DFT results

Q: What does HSE06+SOC give for holes in BaGe7P12 in R-3?
A: The highest power factor over relaxation time (with a coefficient of at least 100 microvolt per K, 300 K) is 11 ×10¹⁰ W/(m K² s).

Q: What does HSE06+SOC give for electron carriers in Sr6BiAl(BO3)6 in No. 148 (remark: The electrons are so heavy that they may hop rather than move in bands, which the calculation assumes)?
A: The highest power factor over relaxation time (300 K) is 2.7 ×10¹⁰ W/(m K² s), the highest power factor over relaxation time (600 K) is 1.6 ×10¹⁰ W/(m K² s) and the highest power factor over relaxation time (900 K) is 1.1 ×10¹⁰ W/(m K² s).